HLE17 run on Ir3Li3Si2SnTi3 (space group Imm2, orthorhombic), (100) plane strained biaxially by +1.5% finished: calculated band gap = 0.99 eV
HSE06 run on Ag3RhZn4 (space group P4/mmm, tetragonal) finished: calculated band gap = 0.00 eV